DFT results

When LuZnF5 [I-4] is calculated with r²SCAN, the calculated energy gap is 5.57 eV.

When LuNiGa2 [Cmcm] is calculated with r²SCAN, the calculated energy gap is 0.00 eV.